Simulation summary

DFT-r2SCAN predicts that AlPdCoSc [F4̄3m] (remark: doubtful: it includes the strain energy of another functional's geometry) has a formation energy of -0.70 eV per atom.
When AlYO3 (perovskite, Pnma) is measured, the formation enthalpy is -1813.4 kJ/mol (298 K). WC gives AlYO3 [C2/m] (remark: doubtful: it includes the strain energy of another functional's geometry) a formation energy of -3.35 eV per atom.